Within r2SCAN, CaAuZn2 [Cmcm] (remark: metallic, and in good metals electrons carry most of the heat) is found to have a K/μ of 3.02, a P-wave velocity VP of 3.59 km/s, a transverse elastic wave velocity vt of 1.72 km/s, a Debye sound velocity vD of 1.94 km/s, a characteristic Debye temperature Θ of 214 K and a theoretical minimum κL of 0.54 W/m·K.
Sc₂GaGe [Amm2] was studied in r2SCAN (remark: metallic, and in good metals electrons carry most of the heat), where its K/μ equals 1.43, its P-wave velocity VP equals 5.97 km/s, its transverse elastic wave velocity vt equals 3.59 km/s, its Debye sound velocity vD equals 3.97 km/s, its characteristic Debye temperature Θ equals 440 K and its theoretical minimum κL equals 1.0 W/m·K.
NiIr₂Zn₄ [I4/mmm] was studied in r2SCAN (remark: metallic, and in good metals electrons carry most of the heat), where its K/μ equals 2.23, its P-wave velocity VP equals 4.87 km/s, its transverse elastic wave velocity vt equals 2.58 km/s, its Debye sound velocity vD equals 2.88 km/s, its characteristic Debye temperature Θ equals 353 K and its theoretical minimum κL equals 0.94 W/m·K.
Within r2SCAN, Ca2(C2O4)Cl2·2H2O [C2/m] is found to have a K/μ of 1.78, a P-wave velocity VP of 5.90 km/s, a transverse elastic wave velocity vt of 3.34 km/s, a Debye sound velocity vD of 3.72 km/s, a characteristic Debye temperature Θ of 487 K and a theoretical minimum κL of 1.4 W/m·K.
Within r2SCAN, Sr₂Ag₃Sn [Cm] (remark: metallic, and in good metals electrons carry most of the heat) is found to have a K/μ of 2.32, a P-wave velocity VP of 3.32 km/s, a transverse elastic wave velocity vt of 1.74 km/s, a Debye sound velocity vD of 1.94 km/s, a characteristic Debye temperature Θ of 194 K and a theoretical minimum κL of 0.42 W/m·K.
When GeO2 (P42/mnm) is measured, the longitudinal speed of sound is 8.56 km/s (rutile, 298 K), the transverse speed of sound is 4.9 km/s (rutile, 298 K) and the Debye temperature is 870 K (tetragonal). rutile GeO2 [P42/mnm] was studied in r2SCAN, where its K/μ equals 1.69, its P-wave velocity VP equals 8.50 km/s, its transverse elastic wave velocity vt equals 4.89 km/s, its Debye sound velocity vD equals 5.43 km/s, its characteristic Debye temperature Θ equals 768 K and its theoretical minimum κL equals 2.3 W/m·K.
Within r2SCAN, Hf3AuN [Pm-3m] (remark: metallic, and in good metals electrons carry most of the heat) is found to have a K/μ of 2.00, a P-wave velocity VP of 4.60 km/s, a transverse elastic wave velocity vt of 2.52 km/s, a Debye sound velocity vD of 2.81 km/s, a characteristic Debye temperature Θ of 326 K and a theoretical minimum κL of 0.81 W/m·K.
Within r2SCAN, MnPt₅Ga [P4/mmm] (remark: metallic, and in good metals electrons carry most of the heat) is found to have a K/μ of 2.60, a P-wave velocity VP of 4.23 km/s, a transverse elastic wave velocity vt of 2.13 km/s, a Debye sound velocity vD of 2.39 km/s, a characteristic Debye temperature Θ of 284 K and a theoretical minimum κL of 0.75 W/m·K.
Sc₂BiAs [P6₃/mmc] was studied in r2SCAN (remark: metallic, and in good metals electrons carry most of the heat), where its K/μ equals 1.66, its P-wave velocity VP equals 4.60 km/s, its transverse elastic wave velocity vt equals 2.66 km/s, its Debye sound velocity vD equals 2.95 km/s, its characteristic Debye temperature Θ equals 305 K and its theoretical minimum κL equals 0.67 W/m·K.
Within r2SCAN, Sr7Y6SF30 [R-3] is found to have a K/μ of 2.00, a P-wave velocity VP of 5.65 km/s, a transverse elastic wave velocity vt of 3.10 km/s, a Debye sound velocity vD of 3.45 km/s, a characteristic Debye temperature Θ of 432 K and a theoretical minimum κL of 1.2 W/m·K.
Within r2SCAN+rVV10, La₄SnPS₂ [P2/m] (remark: metallic, and in good metals electrons carry most of the heat) is found to have a K/μ of 1.76, a P-wave velocity VP of 4.67 km/s, a transverse elastic wave velocity vt of 2.65 km/s, a Debye sound velocity vD of 2.95 km/s, a characteristic Debye temperature Θ of 288 K and a theoretical minimum κL of 0.60 W/m·K.
Within r2SCAN, SrZn₂Ga₂ [I4/mmm] (remark: metallic, and in good metals electrons carry most of the heat) is found to have a K/μ of 1.48, a P-wave velocity VP of 4.42 km/s, a transverse elastic wave velocity vt of 2.63 km/s, a Debye sound velocity vD of 2.91 km/s, a characteristic Debye temperature Θ of 319 K and a theoretical minimum κL of 0.73 W/m·K.
Within r2SCAN, TiZn5 [Cmmm] (remark: metallic, and in good metals electrons carry most of the heat) is found to have a K/μ of 1.84, a P-wave velocity VP of 5.00 km/s, a transverse elastic wave velocity vt of 2.81 km/s, a Debye sound velocity vD of 3.13 km/s, a characteristic Debye temperature Θ of 382 K and a theoretical minimum κL of 1.0 W/m·K.
Within r2SCAN+rVV10, SrAg2GeSe4 [I222] is found to have a K/μ of 2.76, a P-wave velocity VP of 3.40 km/s, a transverse elastic wave velocity vt of 1.68 km/s, a Debye sound velocity vD of 1.89 km/s, a characteristic Debye temperature Θ of 192 K and a theoretical minimum κL of 0.44 W/m·K.
Within r2SCAN, YAu6Ga [C2/m] (remark: metallic, and in good metals electrons carry most of the heat) is found to have a K/μ of 5.95, a P-wave velocity VP of 3.09 km/s, a transverse elastic wave velocity vt of 1.15 km/s, a Debye sound velocity vD of 1.30 km/s, a characteristic Debye temperature Θ of 147 K and a theoretical minimum κL of 0.43 W/m·K.
Within r2SCAN, Ni₂CoTe₄ [Imma] (remark: metallic, and in good metals electrons carry most of the heat) is found to have a K/μ of 2.26, a P-wave velocity VP of 4.27 km/s, a transverse elastic wave velocity vt of 2.25 km/s, a Debye sound velocity vD of 2.52 km/s, a characteristic Debye temperature Θ of 270 K and a theoretical minimum κL of 0.64 W/m·K.